[r2SCAN+rVV10] SiMe3F adsorbed on hydroxylated monoclinic ZrO2(-111), with 4.5 bridging OH per nm², coverage 0.75 per nm², reacted: split into SiC3H9 (on O) and F (on Zr), 1 Si-F bond opened (remark: not checked against measurements; other products may be lower): energy of reactive adsorption from the gas phase, negative for exothermic adsorption = -1.32 eV
[r2SCAN+rVV10] ClF3 adsorbed on bare AlN(10-10), coverage 1.08 per nm², reacted: split into Cl (on N) and 3 × F (on Al), 3 Cl-F bonds opened (remark: not checked against measurements): energy of reactive adsorption from the gas phase, negative for exothermic adsorption = -11.28 eV